- RhBr3 (rhodium(III) bromide) [C2/m], n-type conduction: r²SCAN with spin–orbit coupling (remark: The undoped crystal's own electrons and holes change the coefficient by 10 μV/K or more up to 10¹⁸ per cm³ at 900 K, and the second set's often at heavier doping and lower temperature too. Those values hang on the gap, and on giving electrons and holes the same relaxation time. r2SCAN usually makes a gap too narrow. HSE06 gives these bands a gap of 2.49 eV) thermopower at room temperature for a doping level of 1e+18 cm⁻³ -623 μV/K, thermopower at room temperature for a doping level of 1e+19 cm⁻³ -426 μV/K, thermopower at room temperature for a doping level of 1e+20 cm⁻³ -241 μV/K, thermopower at room temperature for a doping level of 1e+21 cm⁻³ -121 μV/K
- BaSO4 [Pnma], electrons: HSE06 with spin–orbit coupling thermopower at room temperature for a doping level of 1e+18 cm⁻³ -399 μV/K, thermopower at room temperature for a doping level of 1e+19 cm⁻³ -209 μV/K, thermopower at room temperature for a doping level of 1e+20 cm⁻³ -67 μV/K, thermopower at room temperature for a doping level of 1e+21 cm⁻³ -42 μV/K